a-InGaZnO4 at a low density of 5.24 g/cm³, Zn atom (bonded to 4 O; to 5 O without the defect; 3.47 Å from the defect) at an O vacancy (charge +2; the missing O was bonded to 2 Ga and 2 Zn; nearest metals Zn at 1.8 Å, Zn at 2.5 Å, Ga at 2.5 Å, Ga at 2.6 Å and Zn at 3.5 Å) / r2SCAN (remark: not checked against measurements; a learned potential made the glass; includes a lasting rearrangement of the glass; without the cell's charged background, about 0.2 eV higher per unit of positive charge; with the core hole its sign may differ) / initial-state Zn 1s binding-energy shift (relative to its element's mean in the defect-free film): -0.59 eV / initial-state Zn 1s binding-energy shift (relative to the same atom without the defect): -0.26 eV